When BiY4Sb2Se (P2/m, #10) is calculated with r2SCAN+rVV10, the minimum Y–Sb interatomic distance is 3.03 Å, the minimum Y–Se interatomic distance is 3.03 Å and the minimum Y–Bi interatomic distance is 3.08 Å.
We ran r²SCAN on the strontium palladium phosphide Sr4Pd5P5 (Cmcm, #63) and found that its minimum P–P interatomic distance is 2.27 Å, its minimum Pd–P interatomic distance is 2.39 Å, its minimum Sr–Pd interatomic distance is 3.17 Å and its minimum Sr–P interatomic distance is 3.20 Å.
When Sr3Ni4Ge4 (Immm) is calculated with r²SCAN, the minimum Ni–Ge interatomic distance is 2.38 Å and the minimum Sr–Ni interatomic distance is 3.15 Å.
We ran r²SCAN on MgBa2O2Cl2 (I4/mmm, #139) and found that its minimum Mg–O interatomic distance is 2.12 Å, its minimum Ba–O interatomic distance is 2.74 Å and its minimum Mg–Cl interatomic distance is 2.82 Å.
We ran r²SCAN on the cerium thorium nitride Ce4ThN5 (I4/m, #87) and found that its minimum Th–N interatomic distance is 2.53 Å and its minimum Ce–N interatomic distance is 2.54 Å.
We ran r²SCAN on CuIn2S4 (I-4) and found that its minimum Cu–S interatomic distance is 2.28 Å and its minimum In–S interatomic distance is 2.48 Å.
When the lanthanum indium telluride La5InTe4 (I4/m, #87) is calculated with r2SCAN+rVV10, the minimum La–In interatomic distance is 3.20 Å and the minimum La–Te interatomic distance is 3.24 Å.
We ran r²SCAN on the Y-Ni-Zn compound YNi4Zn8 (I4/mmm, #139) and found that its minimum Ni–Zn interatomic distance is 2.46 Å and its minimum Y–Zn interatomic distance is 2.91 Å.